Calculated properties

[PET-OMat-S (machine-learned potential)] TiTaCu₂Ge₄ in P4mm: heat of formation = -0.25 eV atom⁻¹
[r2SCAN+rVV10] BiSbS₃ in Pmn2₁: heat of formation = -0.45 eV atom⁻¹
[r2SCAN] HgPbSn₂Te₄ in P2/m: heat of formation = -0.26 eV atom⁻¹
[r2SCAN+rVV10] W₆RhNi in Pm3̄: heat of formation = 0.14 eV atom⁻¹
[r2SCAN] CdO in R3m: heat of formation = -1.18 eV atom⁻¹ [experiment: CdO (Fm-3m): formation enthalpy -258 kJ/mol (298 K)]
[vdW-DF-cx] ZnHg4S4Te in I-4 (remark: doubtful: it includes the strain energy of another functional's geometry): heat of formation = -0.26 eV atom⁻¹
[r2SCAN] Ti4WIn3 in P4/mmm: heat of formation = -0.20 eV atom⁻¹
[LDA] La₂Ir₃Ga in R3̄m (remark: doubtful: it includes the strain energy of another functional's geometry): heat of formation = -0.74 eV atom⁻¹
[rMS-RPBEl] In₂GaAlAs₃P in Cm: heat of formation = -0.32 eV atom⁻¹
[RPA@r2SCAN] NbNiPd in I4mm: heat of formation = -0.31 eV atom⁻¹
[AM05] YZrAg₂ in Amm2 (remark: doubtful: it includes the strain energy of another functional's geometry): heat of formation = -0.08 eV atom⁻¹
[SCAN+rVV10] CsLiZrF₆ in P312: heat of formation = -3.70 eV atom⁻¹
[HSE06] SnSi3 in Pmmn: heat of formation = 0.10 eV atom⁻¹
[PBEsol] RbKAuAs in Ama2: heat of formation = -0.47 eV atom⁻¹
[HSE06] In₃GaN₄ in R3m (remark: doubtful: it includes the strain energy of another functional's geometry): heat of formation = -0.01 eV atom⁻¹
[HSE06] CaMg6In2 in P4/mmm: heat of formation = -0.13 eV atom⁻¹
[PBEsol] Cu₂HgSnS₂Te₂ in Fmm2: heat of formation = -0.19 eV atom⁻¹
[PBEsol+D3(BJ)] GaAl₄P₄Sb in R3m (remark: doubtful: it includes the strain energy of another functional's geometry): heat of formation = -0.33 eV atom⁻¹
[r2SCAN] Cu₂PtNiAl₂ in P4mm: heat of formation = -0.32 eV atom⁻¹
[r2SCAN+rVV10] AuCu₂Zn in I4̄m2: heat of formation = -0.13 eV atom⁻¹
[LDA] Sc₂Si₃Ge in R3̄m: heat of formation = -0.32 eV atom⁻¹
[HSE06] Zr₄Cu in I4/mmm: heat of formation = -0.03 eV atom⁻¹
[LDA] Mg2Hg3S4Se in R3m: heat of formation = -0.70 eV atom⁻¹
[SevenNet-0 (machine-learned potential)] Zr₄TiNbN₆ in P3m1: heat of formation = -1.57 eV atom⁻¹